DFT results

1. tetragonal PbTiO3, chromium interstitial defect: DFT (r2SCAN) (remark: this charge state isn't settled) dNN(Cr–O) at q = 0 1.94 Å
2. Pb2ZrTiO6 (space group R3m), Cr on Zr's site: DFT (r2SCAN) dNN(Cr–O) at q = -1 1.96 Å, Cr dopant offset from the lattice site at q = -1 0.17 Å
3. baddeleyite-type HfO2, chromium interstitial defect: DD-RSH-CAM dNN(Cr–O) at q = +4 1.78 Å, dNN(Cr–O) at q = +3 1.88 Å, dNN(Cr–O) at q = +2 1.92 Å, dNN(Cr–O) at q = +1 1.97 Å, dNN(Cr–O) at q = 0 1.98 Å, dNN(Cr–O) at q = -1 1.99 Å
4. ferroelectric LiNbO3 (space group R3c), chromium interstitial defect: DFT (r2SCAN) dNN(Cr–O) at q = +2 1.98 Å
5. rutile GeO2, chromium interstitial defect: DD-RSH-CAM (remark: this charge state isn't settled) dNN(Cr–O) at q = +3 1.84 Å, dNN(Cr–O) at q = +2 1.85 Å
6. cubic SrTiO3, chromium on the strontium site: hybrid DFT (HSE06) dNN(Cr–O) at q = +3 1.51 Å, Cr dopant offset from the lattice site at q = +3 1.16 Å, dNN(Cr–O) at q = +1 1.87 Å, Cr dopant offset from the lattice site at q = +1 1.04 Å, dNN(Cr–O) at q = 0 2.10 Å, Cr dopant offset from the lattice site at q = 0 0.83 Å
7. Si2ON2 (space group Cmc21), chromium interstitial defect: DFT (r2SCAN) dNN(Cr–O) at q = +2 2.10 Å, dNN(Cr–N) at q = -2 2.01 Å
8. bixbyite In2O3, chromium on the indium site, on the 24d site with 6 O neighbours at a mean 2.19 Å: DFT (r2SCAN) (remark: this charge state isn't settled) dNN(Cr–O) at q = 0 2.02 Å, Cr dopant offset from the lattice site at q = 0 0.04 Å
9. ZnInGaO4 (space group R3m), chromium on the gallium site: DD-RSH-CAM dNN(Cr–O) at q = +2 1.65 Å, Cr dopant offset from the lattice site at q = +2 0.04 Å, dNN(Cr–O) at q = +1 1.79 Å, Cr dopant offset from the lattice site at q = +1 0.02 Å, dNN(Cr–O) at q = 0 1.92 Å, Cr dopant offset from the lattice site at q = 0 0.03 Å
10. MgO (space group Fm-3m), interstitial Cr: hybrid DFT (HSE06) (remark: the guest may have taken a host atom's site) dNN(Cr–O) at q = +3 1.90 Å
11. monoclinic ZrO2 (space group P21/c), chromium interstitial defect: DFT (r2SCAN) (remark: this charge state isn't settled) dNN(Cr–O) at q = -1 2.01 Å
12. ordered Hf0.5Zr0.5O2 (space group P21), chromium on the zirconium site, an ordered alloy: hybrid DFT (HSE06) (remark: this charge state isn't settled) dNN(Cr–O) at q = -1 1.95 Å, Cr dopant offset from the lattice site at q = -1 0.30 Å, dNN(Cr–O) at q = -2 2.04 Å, Cr dopant offset from the lattice site at q = -2 0.20 Å, dNN(Cr–O) at q = -4 1.97 Å, Cr dopant offset from the lattice site at q = -4 0.86 Å